compound & symmetry & case & theory & remark & result & measured \\
\hline
MgCdSSe & P3m1, No. 156 & - & vdW-DF-cx & - & lowest q = 0 optical phonon frequency ν_opt (minus sign if imaginary) 63.56 cm^-1 & - \\
delafossite CuInO2 & - & +1.6% (11-20) biaxial strain, out-of-plane dimension fixed & DFT (PBEsol) & - & lowest q = 0 optical phonon frequency ν_opt (minus sign if imaginary) 124.4 cm^-1 & - \\
TlIn2P3 & P3m1, No. 156 & - & SevenNet-l3i5 (machine-learned potential) & - & lowest q = 0 optical phonon frequency ν_opt (minus sign if imaginary) 46.94 cm^-1 & - \\
CaH2O2 & - & two-dimensional structure, biaxially strained in plane by -1.5% & PET-OMat-S (machine-learned potential) & - & lowest q = 0 optical phonon frequency ν_opt (minus sign if imaginary) 239.4 cm^-1 & - \\
PbTiO3 & R3m, No. 160 & - & DFT (PBEsol) & - & lowest q = 0 optical phonon frequency ν_opt (minus sign if imaginary) 54.37 cm^-1; mean high-frequency relative permittivity 7.624; directionally averaged long-wavelength refractive index 2.761; birefringence Δn (ne − no) -0.155 & PbTiO3 (P4mm): electronic permittivity 7 (300 K), refractive index 2.6977 (at 589 nm) \\
ThC12 & Fm-3m, No. 225 & - & PET-OMat-S (machine-learned potential) & - & lowest q = 0 optical phonon frequency ν_opt (minus sign if imaginary) -791.2 cm^-1 & - \\
AgAu2In3 & P3m1, No. 156 & - & PET-OMat-S (machine-learned potential) & doubtful: it relaxed to a cell whose proportions differ from the given one's by over 8% & lowest q = 0 optical phonon frequency ν_opt (minus sign if imaginary) 24.29 cm^-1 & - \\
GaB3N2Sb2 & P3m1, No. 156 & - & PET-OMAD-S (machine-learned potential) & - & lowest q = 0 optical phonon frequency ν_opt (minus sign if imaginary) 34.71 cm^-1 & - \\
In4NPAs2 & Pm & - & DFT (PBE) & - & lowest q = 0 optical phonon frequency ν_opt (minus sign if imaginary) 43.80 cm^-1 & - \\
B1 YSe & - & (001) in-plane biaxial strain of -2.4% & r2SCAN meta-GGA & - & lowest q = 0 optical phonon frequency ν_opt (minus sign if imaginary) 195.3 cm^-1 & - \\
ordered CdSe0.5S0.5 & P-4m2, No. 115 & (001) in-plane biaxial strain of -0.75% & Stillinger-Weber (force field) & - & lowest q = 0 optical phonon frequency ν_opt (minus sign if imaginary) 118.6 cm^-1 & - \\
MnPdPt3Ni3 & P4mm & - & SevenNet-l3i5 (machine-learned potential) & - & lowest q = 0 optical phonon frequency ν_opt (minus sign if imaginary) 58.91 cm^-1 & - \\
Fe3NiSi8 & Pmmm, No. 47 & - & MACE-MPA-0 (machine-learned potential) & - & lowest q = 0 optical phonon frequency ν_opt (minus sign if imaginary) 68.58 cm^-1 & - \\
MoRu & P-6m2 & - & DFT (PBE) & - & lowest q = 0 optical phonon frequency ν_opt (minus sign if imaginary) 132.5 cm^-1 & - \\
Zn2AsBr & R3m & +0.75% uniaxial strain along [11-20] & DFT-LDA & - & lowest q = 0 optical phonon frequency ν_opt (minus sign if imaginary) 39.73 cm^-1 & - \\
Zn4SnSe5 & R-3m, No. 166 & - & MACE-MPA-0 (machine-learned potential) & - & lowest q = 0 optical phonon frequency ν_opt (minus sign if imaginary) -26.72 cm^-1 & - \\
ordered PbSe0.5Te0.5 & R-3m, No. 166 & (0001) in-plane biaxial strain of +0.5% & GFN1-xTB (tight binding) & - & lowest q = 0 optical phonon frequency ν_opt (minus sign if imaginary) -48.00 cm^-1 & - \\
PbAl2HfO6 & Imm2, No. 44 & - & MACE-MPA-0+D3(BJ) (machine-learned potential) & - & lowest q = 0 optical phonon frequency ν_opt (minus sign if imaginary) -176.0 cm^-1 & - \\
ordered AlP0.8Sb0.2 & I-4, No. 82 & - & GFN1-xTB (tight binding) & - & lowest q = 0 optical phonon frequency ν_opt (minus sign if imaginary) 91.39 cm^-1 & - \\
ZrSi3N4 & R-3m & - & SevenNet-l3i5 (machine-learned potential) & - & lowest q = 0 optical phonon frequency ν_opt (minus sign if imaginary) -228.8 cm^-1 & - \\
ScB5As6 & Amm2, No. 38 & - & GFN1-xTB (tight binding) & - & lowest q = 0 optical phonon frequency ν_opt (minus sign if imaginary) -429.6 cm^-1 & - \\
ordered Ge0.25Si0.75 & Fmm2, No. 42 & -1% [001] uniaxial strain & Tersoff (force field) & - & lowest q = 0 optical phonon frequency ν_opt (minus sign if imaginary) 206.8 cm^-1 & - \\
zinc-blende AlAs & F-43m, No. 216 & -3% (001) biaxial strain, out-of-plane dimension fixed & PBE+D3 & - & lowest q = 0 optical phonon frequency ν_opt (minus sign if imaginary) 380.9 cm^-1 & - \\
In3PAs2 & Pmm2, No. 25 & +2% (001) biaxial strain, out-of-plane dimension fixed & DFT (PBEsol) & - & lowest q = 0 optical phonon frequency ν_opt (minus sign if imaginary) 41.99 cm^-1 & - \\